| Compound | System | Functional | d(Si–Cl) at the TS (bond cleaved) [Å] | νi(TS), lower bound [cm^-1] |
|---|---|---|---|---|
| clean (110) surface of Ta | reaction SiCl4 → SiCl3* + Cl* (dissociative adsorption), A = 1.23 nm² per surface cell | r²SCAN+rVV10 | 2.31 | 113 |